- La2Se2S (Pnma): HSE06 hybrid DFT calculated smallest direct band-gap energy E_g,dir 1.10 eV, calculated E_g^SOC 1.06 eV
- tetragonal ZnLi2Se2 (P42/nmc): HSE06 hybrid DFT calculated smallest direct band-gap energy E_g,dir 2.76 eV, calculated E_g^SOC 2.63 eV
- monoclinic Tc3Mo3RbCsSb3Se3 (P21/m): HSE06 hybrid DFT calculated smallest direct band-gap energy E_g,dir 0.63 eV
- K4Na2LiAl3Ge2O12 (P1): r2SCAN meta-GGA calculated smallest direct band-gap energy E_g,dir 3.72 eV
- monoclinic Cu2SiSe3 (Cc): HSE06 hybrid DFT calculated smallest direct band-gap energy E_g,dir 1.57 eV, calculated E_g^SOC 1.52 eV
- Ca2MgWO6 (P21/c): HSE06 hybrid DFT calculated smallest direct band-gap energy E_g,dir 4.96 eV, calculated E_g^SOC 4.80 eV
- monoclinic NbTaK2O6 (Cm): HSE06 hybrid DFT calculated smallest direct band-gap energy E_g,dir 3.81 eV, calculated E_g^SOC 3.51 eV; vs experiment: KTa0.5Nb0.5O3 (alloy): band gap = 3.6 eV
- NaYCrTcO6 (P21): HSE06 hybrid DFT calculated smallest direct band-gap energy E_g,dir 1.60 eV, density 5.43 g/cm3, energy relative to competing phases 60 meV/atom